crystal & functional & remark & result \\
\hline
Cu(001) in contact with YF3(111) & r²SCAN+rVV10 & this method failed a lab check: a work of adhesion's change between two substrates & reversible work per unit area to separate the interface into two free surfaces 0.59 J/m2; work of adhesion Wad (at most 2γ_metal) 0.59 J/m2; equilibrium contact angle 135 degrees \\
cubic TiN(100) deposited on cubic ZnGa2O4(100) & r²SCAN+rVV10 & - & minimum interfacial distance 1.74 angstrom; interfacial dipole -2.11 eV \\
hexagonal Zr(10-11) deposited on rhombohedral NaN3(01-12) & r²SCAN+rVV10 & - & minimum interfacial distance 1.99 angstrom; interfacial dipole 1.30 eV \\
PbZrO3–Ba0.5Pb0.5Zr0.5Hf0.5O3 heterointerface on PbZrO3(001) & a dielectric-dependent hybrid + SOC & - & valence band lineup (first layer measured from the second layer) 0.342 eV; calculated Eg(first layer) 3.495 eV; calculated Eg(second layer) 4.385 eV \\
crystalline Hf3TaC4/Al2O3 interface, with 7 interfacial O atoms per nm² & r²SCAN & a learned potential made the glass & work function of the separated electrode 4.828 eV \\
hexagonal Zr(0001) on a hexagonal perovskite Ba5Nb4O15(0001) substrate & r²SCAN+rVV10 with HSE06 band edges & this method failed a lab check: a barrier's change between two metals on one substrate & electron barrier height 0.48 eV; hole barrier height 3.62 eV \\
PtGa2 on 4H-SiC(0001) & r²SCAN with HSE06 band edges & this method failed its lab check & electron barrier height 1.59 eV; hole barrier height 1.55 eV \\
C2/m TaAs2(20-1) on I-42d SiO2(001) & r²SCAN+rVV10 with HSE06 band edges & this method failed a lab check: a barrier's change between two metals on one substrate & electron barrier height 3.25 eV; hole barrier height 4.57 eV \\